First-principles data

formula, space group, functional, largest local d moment surviving at long times in the paramagnet [μB], largest instantaneous d-electron local moment [μB], quasiparticle mass renormalisation
hexagonal NbMoC₂, P6₃/mmc, PBEsol+DMFT, 0.226, 1.745, 1.153
orthorhombic Pt₅Ru, Cmmm, PBEsol+DMFT, 0.454, 1.660, 1.123